Computed values

According to PBEsol, the (001) surface of monoclinic HfO2 (P21/c) (7.8 Å film) has an IP of 7.2 eV. According to PBE, a neutral Ge-on-Si antisite (Ge_Si) (next to 3 Ge, 2 Si and 5 W) in GeSiW (Fmm2) (27-atom cell) has an average outward breathing displacement of the defect's nearest neighbours of 0.022 Å and a maximum host-atom displacement Δr_max of 0.033 Å. According to LDA, MoNbS₂Se₂ (P6̄m2) (remark: doubtful) has a density of states N(E) averaged over approximately EF ± 0.4 eV of 0.412 states/eV per atom. At the r2SCAN level, the (010) face of huanzalaite (MgO₄W) (11.5 Å film) shows a γ_surf of 0.7 J/m².